DFT results

formula  method  atomic volume [A^3/atom]
skutterudite Ru<sub>4</sub>LaP<sub>12</sub>  PBEsol  15